Task: estimate the rev-vdW-DF2 result for SiCl4/NiSi(111) with mixed Ni/Si termination (remark: this method missed its lab check on binding energies).
Answer: Gibbs free energy change on adsorption (harmonic) at 200 °C and 10 Pa 0.77 eV, Gibbs free energy change on adsorption (harmonic) at 300 °C and 10 Pa 1.00 eV and Gibbs free energy change on adsorption (harmonic) at 400 °C and 10 Pa 1.22 eV